DFT results

Crystal	Case	Theory	Remark	Result
Al on Ga's site near the interface of amorphous Al2O3 on amorphous InGaZnO4	0.3 Å into the amorphous InGaZnO4 from interface 2, at a site bonded to 5 O, Fermi level at the VBM of amorphous InGaZnO4, against fcc Al and α-Ga	DFT-HSE06	one site in one model; not converged with the cell's size; a hybrid's energy for a metal is a doubtful reference; not checked against measurements	defect formation energy in charge state +2 -5.68 eV
CHCCHCH2CHC adsorbed on Pt(111)	-	optB88-vdW//rev-vdW-DF2	the same calculation in rev-vdW-DF2 missed its lab check	E_f (vs. CH4(g), H2(g)) 5.97 eV